1. amorphous SiO<sub>2</sub> surface with an OH density of 4.1 nm⁻², reaction O-[C3H9Si]* + Si2Cl6 → O-Si(SiCl3)Cl2* + [C3H9Si]Cl at a full inhibitor layer of (dimethylamino)trimethylsilane (bound by SiMe3(NMe2) + H* → SiC3H9* + C2H7N; 2.8 per nm²), A = 1.45 nm² per cell: ωB97M-V//r2SCAN+rVV10 (remark: not checked against measurements; an unconfirmed saddle; one patch of a glass that a learned potential made; the slab has a lower form) saddle-point energy relative to the isolated reactants 1.36 eV, reaction barrier from the adsorbed state 1.96 eV